Calculated properties

| formula | symmetry | system | theory | remark | result |
|---|---|---|---|---|---|
| Ta2AgNaN4 | P1 | - | r2SCAN meta-GGA | - | hole effective mass (harmonic mean over directions) 1.358 m_0; relative energy E_rel (reference: I-4 ordering) 0.931 meV atom⁻¹ |
| carbon diselenide (CSe2) | Pa-3 | - | r²SCAN+rVV10 | - | hole effective mass (harmonic mean over directions) 1.164 m_0 |
| beta-krypton(II) fluoride | - | at 8 GPa | r²SCAN+D3(BJ) | - | hole effective mass (harmonic mean over directions) 1.462 m_0 |
| Cu2MgSiSe4 | I-42m | - | OFR2 | - | hole effective mass (harmonic mean over directions) 0.385 m_0 |
| InGdCl6 | C2/c | - | r²SCAN+D3(BJ) | doubtful | hole effective mass (harmonic mean over directions) 1.435 m_0 |
| C22H12Se4 | P-1 | using the C22H12S4 cell parameters | SG4 | - | hole effective mass (harmonic mean over directions) 1.877 m_0 |
| AgKO2 | Pmmm | - | r2SCAN meta-GGA | - | hole effective mass (harmonic mean over directions) 1.702 m_0 |
| TlCsF2 | Amm2 | - | r2SCAN meta-GGA | doubtful | hole effective mass (harmonic mean over directions) 0.891 m_0 |
| Y2C3N6 | C2/m | - | vdW-DF | doubtful | hole effective mass (harmonic mean over directions) 1.562 m_0 |
| C5H8Te3 | C2/c | - | DFT-LDA | - | hole effective mass (harmonic mean over directions) 1.310 m_0 |
| AuAl2S3I | Cm | - | DFT-LDA | - | hole effective mass (harmonic mean over directions) 1.212 m_0 |
| ZnRb2GeSe4 | P4/nbm | - | r2SCAN meta-GGA | doubtful | hole effective mass (harmonic mean over directions) 0.755 m_0 |